1. Σ53 (6-41)[11-2] symmetric tilt grain boundary in fcc Rh: r2SCAN meta-GGA (remark: not checked against measurements) W_sep 4.00 J m-2